Co$_{2}$NiAl [I$\bar{4}$m2, #119], (100) surface, 7.3 Å thin film by PBEsol -> work function 4.79 eV